Simulation summary

Q: What does RPBE//r2SCAN+rVV10 give for a neutral Bi atom on Ge's site in Cl-terminated Ge(001)-(2×1) (1.28 nm² cell) (remark: r2SCAN+rVV10 missed its lab check)?
A: The ΔE_seg(9→1), site Cl lost to the gas phase as ½ Cl2, negative = favourable is -0.58 eV.